First-principles data

Formula	Space group	Functional	Mean linear thermal expansion coefficient at room temperature within the full quasi-harmonic approximation (r2SCAN) [ppm/K]	Percentage of the positive CTE contribution offset by negative-Grüneisen modes at room temperature (r2SCAN) [%]	Lowest principal thermal expansivity at room temperature from r²SCAN [ppm/K]	Largest principal thermal expansion coefficient at room temperature calculated with r2SCAN [ppm/K]	Thermal expansion coefficient along the axis of lowest expansion at room temperature calculated with r2SCAN [ppm/K]
TbB3O6	Ibam, No. 72	r2SCAN	3.9	15	-3.5	12.4	-3.5